DFT results

CuAlTe2 in I-42d | PET-OMat-S (machine-learned potential) | elastic constant C44: 29.41 GPa | Poisson's ratio (Hill average): 0.313 | longitudinal speed of sound in a polycrystal: 3.909 km/s | transverse speed of sound in a polycrystal: 2.038 km/s | elastic Debye temperature: 223.7 K; vs experiment: Debye temperature 303 K (chalcopyrite)
Hf4FePt in No. 124 | PET-OMat-S (machine-learned potential) | elastic constant C44: 28.03 GPa | Poisson's ratio (Hill average): 0.392 | longitudinal speed of sound in a polycrystal: 3.587 km/s | transverse speed of sound in a polycrystal: 1.511 km/s | elastic Debye temperature: 190.4 K
RhCo4 in No. 187 | PET-OMat-S (machine-learned potential) | elastic constant C44: 88.35 GPa | Poisson's ratio (Hill average): 0.248
ordered AgCl0.5Br0.5 in No. 122 | PET-OMAD-S (machine-learned potential) | elastic constant C44: 6.09 GPa | Poisson's ratio (Hill average): 0.450
Hf4NbN4 in No. 87 | MACE-MPA-0 (machine-learned potential) | elastic constant C44: 109.7 GPa | Poisson's ratio (Hill average): 0.300 | longitudinal speed of sound in a polycrystal: 5.648 km/s | transverse speed of sound in a polycrystal: 3.020 km/s | elastic Debye temperature: 430.7 K
Ti4Ru5Ga in P4/mmm | PET-OMat-S (machine-learned potential) | elastic constant C44: 83.57 GPa | Poisson's ratio (Hill average): 0.284 | longitudinal speed of sound in a polycrystal: 6.211 km/s | transverse speed of sound in a polycrystal: 3.411 km/s | elastic Debye temperature: 464.5 K
ordered ScIn0.8Ga0.2 in No. 123 | SevenNet-0 (machine-learned potential) | elastic constant C44: 22.77 GPa | Poisson's ratio (Hill average): 0.411 | longitudinal speed of sound in a polycrystal: 3.942 km/s | transverse speed of sound in a polycrystal: 1.534 km/s | elastic Debye temperature: 184.8 K
TaCo8 in No. 139 | EAM (force field) | elastic constant C44: 102.5 GPa | Poisson's ratio (Hill average): 0.339 | longitudinal speed of sound in a polycrystal: 5.200 km/s | transverse speed of sound in a polycrystal: 2.566 km/s | elastic Debye temperature: 377.1 K
Cd3Hg3SeTe5 in No. 156 | PET-OMat-S+D3(BJ) (machine-learned potential) | elastic constant C44: 10.24 GPa | Poisson's ratio (Hill average): 0.367
La2PAs in P4/mmm | PET-OMat-S (machine-learned potential) | elastic constant C44: 27.54 GPa | Poisson's ratio (Hill average): 0.263 | longitudinal speed of sound in a polycrystal: 4.631 km/s | transverse speed of sound in a polycrystal: 2.628 km/s | elastic Debye temperature: 284.1 K
Sc2Pd2Pb in No. 127 | PET-OMat-S (machine-learned potential) | elastic constant C44: 36.90 GPa | highest zone-centre vibration of the computed cell: 224.6 cm⁻¹ | Poisson's ratio (Hill average): 0.325 | longitudinal speed of sound in a polycrystal: 4.082 km/s | transverse speed of sound in a polycrystal: 2.078 km/s | elastic Debye temperature: 255.6 K
hR24-tungsten triboride | SevenNet-0 (machine-learned potential) | elastic constant C44: 112.0 GPa | Poisson's ratio (Hill average): 0.320 | longitudinal speed of sound in a polycrystal: 6.790 km/s | transverse speed of sound in a polycrystal: 3.490 km/s | elastic Debye temperature: 552.6 K
V5GaGe2 in No. 140 | PET-MAD-S 1.6 (machine-learned potential) | elastic constant C44: 77.62 GPa | Poisson's ratio (Hill average): 0.257 | longitudinal speed of sound in a polycrystal: 6.455 km/s | transverse speed of sound in a polycrystal: 3.693 km/s | elastic Debye temperature: 510.6 K
MgCu6Zn6 in No. 191 | PET-MAD-S 1.6 (machine-learned potential) | elastic constant C44: 23.77 GPa | Poisson's ratio (Hill average): 0.345 | longitudinal speed of sound in a polycrystal: 4.511 km/s | transverse speed of sound in a polycrystal: 2.196 km/s | elastic Debye temperature: 308.4 K
HfZrAsP in No. 187 | PET-OMat-S (machine-learned potential) | elastic constant C44: 120.2 GPa | Poisson's ratio (Hill average): 0.250 | longitudinal speed of sound in a polycrystal: 5.429 km/s | transverse speed of sound in a polycrystal: 3.133 km/s | elastic Debye temperature: 386.7 K
CdHg4SSe4 in No. 119 | Stillinger-Weber (force field) | elastic constant C44: 26.15 GPa | Poisson's ratio (Hill average): 0.323 | longitudinal speed of sound in a polycrystal: 3.320 km/s | transverse speed of sound in a polycrystal: 1.697 km/s | elastic Debye temperature: 187.7 K
ordered Mg0.2Cd0.8S in No. 160 | MACE-MPA-0 (machine-learned potential) | elastic constant C44: 12.82 GPa | Poisson's ratio (Hill average): 0.370 | longitudinal speed of sound in a polycrystal: 4.184 km/s | transverse speed of sound in a polycrystal: 1.901 km/s | elastic Debye temperature: 216.3 K
PdNi2Zn3 in No. 123 | SevenNet-l3i5 (machine-learned potential) | elastic constant C44: 73.12 GPa | Poisson's ratio (Hill average): 0.389 | longitudinal speed of sound in a polycrystal: 4.816 km/s | transverse speed of sound in a polycrystal: 2.056 km/s | elastic Debye temperature: 295.0 K
W5MoNi2 in P-4m2 | EAM (force field) | elastic constant C44: 80.63 GPa | highest zone-centre vibration of the computed cell: 346.0 cm⁻¹ | Poisson's ratio (Hill average): 0.311 | longitudinal speed of sound in a polycrystal: 5.172 km/s | transverse speed of sound in a polycrystal: 2.706 km/s | elastic Debye temperature: 361.6 K
HfTaC2 in No. 129 | PET-OMat-S (machine-learned potential) | elastic constant C44: 158.8 GPa | Poisson's ratio (Hill average): 0.219 | longitudinal speed of sound in a polycrystal: 6.195 km/s | transverse speed of sound in a polycrystal: 3.717 km/s | elastic Debye temperature: 537.4 K
SrPdSb in No. 187 | PET-OMat-S (machine-learned potential) | elastic constant C44: 18.82 GPa | Poisson's ratio (Hill average): 0.363 | longitudinal speed of sound in a polycrystal: 3.519 km/s | transverse speed of sound in a polycrystal: 1.632 km/s | elastic Debye temperature: 180.6 K
triiron silicide in No. 225 | SevenNet-0 (machine-learned potential) | elastic constant C44: 101.4 GPa | Poisson's ratio (Hill average): 0.375 | longitudinal speed of sound in a polycrystal: 6.041 km/s | transverse speed of sound in a polycrystal: 2.698 km/s | elastic Debye temperature: 407.5 K; vs experiment: C44 135 GPa (single crystal, 293 K, ultrasonic), Debye temperature 435 K
Sc4RhPd2Ga in No. 166 | MACE-MPA-0 (machine-learned potential) | elastic constant C44: 35.05 GPa | Poisson's ratio (Hill average): 0.322 | longitudinal speed of sound in a polycrystal: 4.770 km/s | transverse speed of sound in a polycrystal: 2.446 km/s | elastic Debye temperature: 310.9 K
TiNi8 in No. 139 | EAM (force field) | elastic constant C44: 111.1 GPa | Poisson's ratio (Hill average): 0.303 | longitudinal speed of sound in a polycrystal: 5.690 km/s | transverse speed of sound in a polycrystal: 3.027 km/s | elastic Debye temperature: 447.0 K
CdZn3Se3Te in No. 160 | r2SCAN meta-GGA | elastic constant C44: 20.60 GPa | highest zone-centre vibration of the computed cell: 197.1 cm⁻¹ | Poisson's ratio (Hill average): 0.316 | longitudinal speed of sound in a polycrystal: 4.030 km/s | transverse speed of sound in a polycrystal: 2.091 km/s | elastic Debye temperature: 236.8 K
CdZn5Se4S2 in P31m | SevenNet-l3i5 (machine-learned potential) | elastic constant C44: 18.44 GPa | highest zone-centre vibration of the computed cell: 274.3 cm⁻¹ | Poisson's ratio (Hill average): 0.337 | longitudinal speed of sound in a polycrystal: 4.242 km/s | transverse speed of sound in a polycrystal: 2.101 km/s | elastic Debye temperature: 245.3 K
Hf6AlAs2 in P-62m | PET-OMat-S (machine-learned potential) | elastic constant C44: 76.77 GPa | highest zone-centre vibration of the computed cell: 440.9 cm⁻¹ | Poisson's ratio (Hill average): 0.291 | longitudinal speed of sound in a polycrystal: 4.249 km/s | transverse speed of sound in a polycrystal: 2.307 km/s | elastic Debye temperature: 283.8 K
BeCd3S2Te2 in No. 160 | DFT (PBEsol) | elastic constant C44: 14.03 GPa | Poisson's ratio (Hill average): 0.349 | longitudinal speed of sound in a polycrystal: 3.827 km/s | transverse speed of sound in a polycrystal: 1.845 km/s | elastic Debye temperature: 207.9 K
scandium sesquiselenide in No. 164 | PET-OMAD-S+D3(BJ) (machine-learned potential) | elastic constant C44: 10.31 GPa | Poisson's ratio (Hill average): 0.301
Ta4Cu3 in No. 191 | EAM (force field) | elastic constant C44: 5.01 GPa | Poisson's ratio (Hill average): 0.402 | longitudinal speed of sound in a polycrystal: 3.339 km/s | transverse speed of sound in a polycrystal: 1.350 km/s | elastic Debye temperature: 183.1 K
Ca2Y2Au3 in No. 166 | PET-MAD-S 1.6 (machine-learned potential) | elastic constant C44: 27.18 GPa | Poisson's ratio (Hill average): 0.313 | longitudinal speed of sound in a polycrystal: 3.286 km/s | transverse speed of sound in a polycrystal: 1.715 km/s | elastic Debye temperature: 192.1 K
K2AsOF5 in I4mm | r2SCAN meta-GGA | elastic constant C44: 11.15 GPa | Poisson's ratio (Hill average): 0.300 | longitudinal speed of sound in a polycrystal: 3.423 km/s | transverse speed of sound in a polycrystal: 1.831 km/s | elastic Debye temperature: 245.5 K